DFT results

Zr₃CN₂ (space group P3̄m1) | DFT (r2SCAN) | r2SCAN resistivity of a square wire of width 8 nm at 300 K, including any spin-orbit correction: 27.0 μΩ·cm | Drude relaxation time at 300 K (r2SCAN, with any spin-orbit correction): 6.1 fs | electron-phonon resistivity at 77 K in the Ziman approximation: 1.19 μΩ·cm | plasma frequency (r2SCAN, with any SOC correction): 7.15 eV | relative increase in electron-phonon resistivity with temperature at 300 K in r²SCAN (spin-orbit correction included, if any): 0.449 % per K | maximum-to-minimum directional resistivity ratio from r2SCAN with any spin-orbit coupling correction: 1.01